hybrid DFT (HSE06) run on HfZrO4 (Pc), Si on Hf's site next to interstitial O, an ordered alloy, in its lowest form at each charge (remark: not checked against measurements) finished: (0/-2) charge transition level above the VBM at -1.5% hydrostatic volume change = 2.328 eV, (0/-2) charge transition level above the VBM at +1.5% hydrostatic volume change = 2.272 eV, (0/-2) charge transition level above the VBM at -2% biaxial strain in the (001) plane = 2.025 eV, (0/-2) charge transition level above the VBM at +2% biaxial strain in the (001) plane = 2.473 eV, CTL (0/-2) referenced to the valence band edge at -1% strain, uniaxial loading along [100] = 2.269 eV, CTL (0/-2) referenced to the valence band edge at +1% strain, uniaxial loading along [100] = 2.328 eV
RPBE//PBE0-D3(BJ) run on gas-phase reaction HF → F + H (remark: not checked against measurements) finished: enthalpy change for the reaction at 298 K = 553.2 kJ/mol
transition-state theory on rev-vdW-DF2//r2SCAN+rVV10 run on amorphous SiO2 film surface with an areal OH density of 4.1/nm², reaction [CH3O3S]* + MoCl5 → Cl* + [CH3O3S]MoCl4 at a full inhibitor layer of methanesulfonic acid (bound by MeSO3H + OH* → CH3SO3* + H2O; 3.4 per nm²), 1.45 nm² slab cell, gas phase at 10 Pa (remark: not checked against measurements; a structure isn't fully relaxed; from a constrained structure, not a true saddle; one patch of a glass that a learned potential made; the slab has a lower form; with estimated vibrations) finished: log₁₀ of the net reaction rate per surface site (s⁻¹) at 250 °C, side reactions ignored = -6.3, log₁₀ of the net reaction rate per surface site (s⁻¹) at 400 °C, side reactions ignored = -5.1, log₁₀ of the net reaction rate per surface site (s⁻¹) at 550 °C, side reactions ignored = -4.2
transition-state theory on rev-vdW-DF2//r2SCAN+rVV10 run on W (110), bare, reaction HfCp(NMe2)3 → C11H22HfN3* + H* (by C-H scission; HfCp(NMe2)3 = (cyclopentadienyl)tris(dimethylamido)hafnium) at a full inhibitor layer of butanal (bound by butanal → C4H7O* + ½ H2; 4.0 per nm²), 1.48 nm² slab cell, gas phase at 10 Pa (remark: not checked against measurements; a product has no bond to the surface, and might desorb; with estimated vibrations) finished: log kb (base 10, backward reaction, s⁻¹) at 250 °C = -1.3